Computed values

Compound; Symmetry; System; Theory; Remark; Result
MnFePtNi; P4mm; +3% biaxial strain in the (100) plane; DFT (PBEsol); -; "mean density of states in a window of roughly ±0.4 eV centred on EF 0.898 states/eV per atom; highest spin moment of any atom 3.188 μ_B"
ordered WS1.5Te0.5; Imm2, #44; +0.5% uniaxial strain along [100]; rev-vdW-DF2; doubtful: the gap is so narrow that the bands may be inverted; hole effective mass (harmonic mean over directions) 1.652 mₑ
ordered Hf0.5Zr0.5Se2; P-3m1, #164; +0.75% biaxial strain in the (0001) plane; PBE+D3(BJ); -; cell volume per atom 24.6 Å3/atom
RuOCl2; -; isolated sheet; MS2; -; mean density of states in a window of roughly ±0.2 eV centred on EF 0.253 states/eV per atom
dipotassium disulfide; P-62m, #189; -; HSE06@PBE; -; theoretical electronic band gap 2.54 eV
α-zirconium monosilicide; Pnma, #62; -; DFT-LDA; -; "mean density of states in a window of roughly ±0.2 eV centred on EF 0.255 states/eV per atom; shear modulus (VRH average) 103.3 GPa; Hill Young's modulus EH 254.7 GPa; Poisson's ratio from the Hill-averaged bulk and shear moduli 0.232; polycrystalline P-wave velocity 7.114 km/s; aggregate shear-wave velocity VS 4.201 km/s"
ordered Sc0.25Al0.25Ga0.5N; R3m, #160; -; DFT (PBE); -; theoretical electronic band gap 1.26 eV
barium copper chromium oxide Ba2Cu2CrO5; Immm, #71; -; PBE+U; -; highest spin moment of any atom 3.440 μ_B